- ordered Zn0.5Hg0.5SnAs2 (space group I-4): MACE-MPA-0 (machine-learned potential) bulk modulus B 52 GPa
- ordered Si0.5Ge0.25Sn0.25 (space group R3m): r2SCAN meta-GGA calculated direct band gap 0.264 eV
- AgBSe2 (space group I-42d): r2SCAN+rVV10 conduction-band effective mass 0.36 m_e
- Ca4Cu (space group Pm-3m): r2SCAN-L cell volume per atom 36 A^3/atom
- RuB2 (ruthenium diboride) (space group Pmmn), +0.5% biaxial strain in the (100) plane: MACE-MPA-0 (machine-learned potential) lowest zone-center optical phonon frequency (negative if imaginary) 143.5 cm^-1
- hexagonal Mn3Ge (space group P63/mmc), +0.8% biaxial strain in the (0001) plane: r2SCAN+rVV10 net magnetization 2.6 μB/atom [measured: unstrained Mn3Ge (D0_22, I4/mmm): saturation moment per atom = 0.23 μB (298 K, composition Mn3.4Ge)]
- NaSnIrH6 (space group P3m1): PET-MAD-S 1.6 (machine-learned potential) enthalpy of formation -0.1 eV atom⁻¹
- body-centered cubic tungsten: r2SCAN meta-GGA EPC constant λ 0.254, average distance an electron travels between collisions at 300 K 19.47 nm [measured: electron–phonon coupling constant = 0.26 (femtosecond pump-probe reflectivity)]